Calculated properties

Task: estimate the r²SCAN-D4//rev-vdW-DF2 result for solid Ti(C7H7)(C5H5) (C7H7 has SMILES C1=CC=C[CH-]C=C1) (molecular crystal, space group Pnma, 4 formula units per primitive cell, hypothetical packing copied from the Zr analogue) (remark: the same calculation in rev-vdW-DF2 missed its lab check on differences between like compounds).
Answer: static sublimation energy (no vibrations) 92.1 kJ/mol, sublimation enthalpy at 298 K 86.1 kJ/mol and D4 dispersion part of the static sublimation energy 52.1 kJ/mol